{"formula": "single iridium adatom at an A-type step, with its square microfacet, on Os(0001)", "xc": "transition-state theory on PBEsol with r²SCAN+rVV10's prefactor", "remark": "the same calculation in r2SCAN+rVV10 missed its lab check on barriers", "hopping rate per path along the step edge, at its foot, at 25 °C [s⁻¹]": 1.8e-13, "hopping rate per path along the step edge, at its foot, at 100 °C [s⁻¹]": 2.4e-08, "hopping rate per path along the step edge, at its foot, at 250 °C [s⁻¹]": 0.016, "hopping rate per path along the step edge, at its foot, at 400 °C [s⁻¹]": 28}
{"formula": "isolated Ru adatom at a close-packed step edge of Nb(110)", "xc": "transition-state theory on r²SCAN+rVV10 with PBEsol's prefactor", "remark": "this method missed its lab check on barriers; the adatom is metastable, as it's lower once it enters or rearranges the surface; the slab's magnetism may be an artefact", "hopping rate per path along the step edge, at its foot, at 25 °C [s⁻¹]": 120000, "hopping rate per path along the step edge, at its foot, at 100 °C [s⁻¹]": 3.4e+06, "hopping rate per path along the step edge, at its foot, at 250 °C [s⁻¹]": 1.5e+08, "hopping rate per path along the step edge, at its foot, at 400 °C [s⁻¹]": 1.3e+09}
{"formula": "isolated Sn adatom at a close-packed step edge of Rh(100)", "xc": "transition-state theory on r²SCAN+rVV10 with PBEsol's prefactor", "remark": "this method missed its lab check on barriers; the program warned about an electronic state; the slab's magnetism may be an artefact", "hopping rate per path along the step edge, at its foot, at 25 °C [s⁻¹]": 2500, "hopping rate per path along the step edge, at its foot, at 100 °C [s⁻¹]": 170000, "hopping rate per path along the step edge, at its foot, at 250 °C [s⁻¹]": 2e+07, "hopping rate per path along the step edge, at its foot, at 400 °C [s⁻¹]": 2.8e+08}